Calculated properties

crystal  system  method  remark  result
(V_O + Cl) near the interface of amorphous SiO₂ with overlying monoclinic HfO₂(001)  0.7 Å from interface 1 in m-HfO₂  TASK  one site in one model; the defect moves or rebonds away from this site; the same calculation in HSE06 missed its lab check  Et − EV (+1/0, m-HfO₂) 4.40 eV
α-aluminium oxide  complex of Hf at the Al position and an Al vacancy, charge -1, spin 1/2, about C1 symmetry, nucleus: Al with 6 O at 1.84 to 1.99 Å, 1.99 Å from the atom with the most spin  r2SCAN on HSE06 geometries  the isotropic part lacks core polarization  ²⁷Al isotropic hyperfine coupling constant -11.9 MHz; b(²⁷Al) = (A∥ − A_iso)/2 0.71 MHz
reaction [Ru(H₂O)₆]³⁺ + C₆H₁₈N₄ ⇌ [Ru(C₆H₁₈N₄)(H₂O)₂]³⁺ + 4 H₂O in aqueous solution  ligand, in any protonation state: triethylenetetramine  r2SCAN-D4/SMD//B3LYP-D4 with 12 explicit outer waters  the same calculation in ωB97M-V/SMD missed its lab check; the method's mean absolute error on like measurements is 2.9 log units  lg K for complex formation at 25 °C 37.6
clean W(110) surface  surface W atom (bonded to 10 W, and to N of the adsorbate; 0.2 Å above the adsorbate-free surface's top heavy atom; one of 3 alike) beside intact adsorbed Zr(NMe2)4, areal coverage of 0.88 per square nanometer  r2SCAN ΔSCF on r2SCAN+rVV10 geometries  its lab check passed, but had no case like this; at best metastable, as a reacted form is lower  W 4f7/2 core-level binding energy relative to EF (calibrated against one experimental peak) 31.27 eV; W 4f7/2 core-level shift with respect to the substrate line -0.12 eV; initial-state contribution to the substrate-referenced tungsten 4f7/2 binding-energy shift 0.01 eV; final-state term of ΔEB(W 4f7/2) relative to the substrate peak -0.13 eV